1. polar o-phase (Pca21) ZrO$_{2}$ (111) film with 10 layers of metal ions and vacuum on both sides, polar axis c, with 4 H2O taken up on each face and 1 × (H⁺ taken off on the positive face and H⁺ added on the negative face) per 46 Å² cell: PBEsol on r2SCAN+rVV10 geometries (remark: not checked against measurements) surface energy σ (mean of both faces, relative to the crystal and free H2O at 0 K) -0.4 J m-2, excess energy over the bulk monoclinic (P21/c) polymorph and free H$_{2}$O molecules at 0 K -4.8 meV per cation, bulk energy of the parent phase with respect to monoclinic P21/c bulk 52.3 meV per cation, H$_{2}$O adsorption energy per cell relative to the bare film (negative = favorable) -10.492 eV
2. a free-standing (010) film of 6 cation layers cut from polar orthorhombic (Pca21) Hf0.5Zr0.5O2, polar axis c, Hf and Zr in alternate planes, with 2 H2O taken up on each face per 27 Å² cell: r2SCAN on r2SCAN+rVV10 geometries (remark: the same calculation in r2SCAN+rVV10 missed its lab check) surface energy σ (mean of both faces, relative to the crystal and free H2O at 0 K) -0.1 J m-2, ΔE per adsorbed H$_{2}$O with respect to the clean film (negative when adsorption is favored) -1.739 eV
3. freestanding (101)-oriented monoclinic HfO$_{2}$ (P21/c) thin film with a thickness of 8 cation layers, bare: PBEsol on r2SCAN+rVV10 geometries (remark: not checked against measurements) surface energy σ (mean of both faces) 1.8 J m-2, total energy relative to the bulk m-phase (P21/c) 561.3 meV per cation, absolute vacuum-level difference between the two surfaces 0.01 eV